rhombohedral MgBe2Zn2S5 (space group R3m), under biaxial strain of -2% in the (10-10) plane by GAM => hole mass (harmonic mean over directions) 0.648 m_e, energy relative to the unstrained cell 6.967 meV/atom, mean in-plane stress, positive in tension -2.925 GPa
orthorhombic CI2Se4 (space group Pna21), under 4 GPa by r2SCAN+D3(BJ) => hole mass (harmonic mean over directions) 1.462 m_e